First-principles data

[HSE12s] MgSc3Fe2 in P4/mmm, (110) surface, 11.0 Å film: density of states within about 0.2 eV of the Fermi energy = 0.372 states/eV per atom, spin polarization near the Fermi level = 44.14 %, maximum spin magnetic moment on a single atom = 3.370 μ_B
[BLYP] NbPd₂(010) surface in #71, 9.8 Å film: density of states within about 0.2 eV of the Fermi energy = 0.902 states/eV per atom